DFT (r2SCAN) predicts that Sc10Sn3Sb3 in P31m has a unit cell dimension a of 8.424 Å and a lattice parameter c of 6.016 Å. rigid-ion Morse (force field) gives Mg2Zn2SnSiO8 in C2/m a G_VRH of 66.63 GPa, an aggregate Young's modulus Y (VRH) of 174.7 GPa, a highest Γ-point phonon frequency of the simulation cell of 839.6 cm⁻¹, a ΔE_mix vs. Imma MgZnSnO4 and Imma MgZnSiO4 of 25.33 meV/atom, an isotropic Poisson ratio (VRH) of 0.311 and a polycrystalline longitudinal sound velocity of 6.948 km/s. HISS gives Rh2MoO6 in P42/mnm (remark: doubtful) a calculated energy gap of 1.38 eV. HSE03 predicts that a neutral Co vacancy defect in intermetallic Hf2V3Co in R-3m (periodic cell with 24 atoms) (remark: doubtful: the average over energy may be far from the value at the Fermi level itself, and can even change the other way) has a near-Fermi-level density of states (DOS, window half-width ≈ 0.4 eV) of 0.922 states/eV per atom.